{"formula": "β-Si3N4(0001) with 6.0 NH2 and 6.0 NH per nm²", "case": "Ti atom (in a molecule with no bond to the surface; bonded to 4 N) of intact adsorbed Ti(NMe2)4, coverage 0.67 per nm²", "xc": "PBEsol ΔSCF on r2SCAN+rVV10 geometries", "remark": "its lab check passed, but had no case like this; its calibration, in a metal, may not carry over; less sure for a transition metal in a compound", "Ti 2p3/2 BE (vs. E_vac of the adsorbate-free surface, one-point calibration to experiment) [eV]": 459.69}
{"formula": "reaction Co(tmeda)Cl2* → CoCl2* + tmeda* on Si-terminated CoSi2(111)", "case": "tmeda: tetramethylethylenediamine", "xc": "harmonic transition-state theory on r2SCAN+rVV10//rev-vdW-DF2", "remark": "the same calculation in rev-vdW-DF2 missed its lab check on barriers", "log10 of the forward rate coefficient in s⁻¹ at 200 °C": 4.1, "log10 of the forward rate coefficient in s⁻¹ at 300 °C": 5.7, "log10 of the forward rate coefficient in s⁻¹ at 400 °C": 6.9}
{"formula": "tantalum incorporated on nickel sites at the Σ9 symmetric tilt GB (plane (221), rotation axis [1-10]) in CsCl-type NiAl", "case": "1.35 solute atoms per nm²", "xc": "DFT-r2SCAN", "remark": "not checked against measurements; a lower structure may exist", "E_seg (best site, relative to the matching site in bulk NiAl, negative if bound) [eV]": -1.44}
{"formula": "α-cristobalite SiO2(101) with 4.9 Q³ silanols/nm²", "case": "C atom (in C2H5Cl3W; bonded to 2 H, C and W) of the adsorbed product of the step O-WCl4* + BEt3 → O-WEtCl3* + BEt2Cl (earlier: WCl5 binds at O-H and loses Cl as HCl), coverage 0.61 per nm²", "xc": "r2SCAN on r2SCAN+rVV10 geometries", "remark": "the product may have lower forms", "ground-state q_Bader(C) [e]": -0.34, "Bader charge on core-ionised C, counting the hole's positive charge [e]": -1.15, "adsorbate Bader electron gain in the core-hole state (overstates charge transfer)": 0.16}
{"formula": "WOCl4(g) + 2 Al(CH3)3(g) -> W(s) + 2 Al(CH3)Cl2(g) + CO(g) + 3 CH4(g)", "xc": "optB88-vdW//rev-vdW-DF2", "remark": "this method missed its lab check, putting depositions too far uphill", "electronic energy change of the reaction, ΔE [eV]": -2.86, "free energy of reaction, ΔGr, at 200 °C and a partial pressure of 1 bar for each gas [eV]": -4.55, "free energy of reaction, ΔGr, at 300 °C and a partial pressure of 1 bar for each gas [eV]": -4.88, "free energy of reaction, ΔGr, at 400 °C and a partial pressure of 1 bar for each gas [eV]": -5.21}
{"formula": "HfO2", "sg": "Pca21", "case": "In on Hf's site, charge 0, spin 1/2, about C1 symmetry, nucleus: O with 1 In at 2.07 Å and 2 Hf at 2.08 to 2.14 Å, 2.91 Å from the atom with the most spin", "xc": "r2SCAN on HSE06 geometries", "remark": "a lower, rearranged state exists; the electron may be partly the host's own", "quadrupolar coupling constant χ of oxygen-17 [MHz]": -3.14, "Voronoi spin population of the atom [electrons]": 0.036}
{"formula": "luzonite-type Ga3AlAs4", "case": "substitutional Pd impurity at the Ga site, an ordered alloy", "xc": "DFT-r2SCAN", "Bader charge on Pd for defect charge state q = +1 [e]": -0.05}
{"formula": "4H-SiC(0001) slab whose top Si atoms each carry one OH", "case": "reaction O-H* + Ti(NMe2)4 → O-Ti(NMe2)3* + HNMe2 (first ligand exchange), 0.98 nm² cell", "xc": "r2SCAN+rVV10", "remark": "this method missed its lab check on barriers; on the hexagonally stacked one of this polytype's two terraces", "activation barrier from the adsorbed state [eV]": 0.19, "apparent barrier referenced to separated reactants [eV]": -0.55, "Eb,rev referenced to the adsorbed products [eV]": 0.26}
{"formula": "CHCHCCHCCH* + O* → CHCCHCCHC* + OH* on Rh(100)", "xc": "rev-vdW-DF2", "remark": "this method missed its lab check", "ETS − EIS, with the reactants adsorbed separately as the initial state [eV]": 1.18}
{"formula": "wurtzite AlN", "sg": "P63mc", "case": "Ge on Al's site next to a vacancy of N, net spin 1 μB at charge -1 and 0 μB at charge -2, in a metastable form at charge -2", "xc": "DFT-HSE06", "remark": "one charge is never the lowest (negative U)", "(-1/-2) defect level above the top of the valence band [eV]": 5.18, "(-1/-2) defect level below the bottom of the conduction band [eV]": 0.42}
{"formula": "amorphous Ga-Zn mixed oxide with a molar Ga-to-Zn ratio of 5:1", "case": "O atom (bonded to 3 Ga and 1 Zn at 1.86 to 2.20 Å), defect-free, quenched sample 3", "xc": "LAK on r2SCAN geometries", "remark": "such values missed their lab check; a learned potential made the glass", "¹⁷O quadrupolar coupling constant C_Q [MHz]": 3.19}
{"formula": "gallium nitride GaN", "case": "substitutional B impurity at the Ga site neighboring F at an interstitial site, charge 0, spin 1/2, about Cs symmetry, nucleus: F with 1 B at 1.38 Å, part of the defect, 2.0 Å from the atom with the most spin", "xc": "r2SCAN on HSE06 geometries", "remark": "in a test radical the isotropic part was over 25% off the all-electron value", "¹⁹F isotropic hfc constant [MHz]": 988, "anisotropic hf coupling A_aniso of ¹⁹F (A∥ = A_iso + 2A_aniso) [MHz]": 106}